WC run on Sc8Fe3RuPd4 [I4/mmm] (remark: doubtful: it includes the strain energy of another functional's geometry) finished: ΔE_mix vs. P4/mmm Sc2RuPd and P4/mmm Sc2FePd = 2.741 meV per atom